Calculations on cubic ordered InAs0.875P0.125 (space group F-43m) (ion: H, by: interstitial, charge: 1, directions: 1) with a search for hops corrected in HSE06 (with a learned potential, which alone relaxed some or all structures) yield a migration barrier for interstitial H⁺ along the easiest path, by HSE06 of 1.04 eV.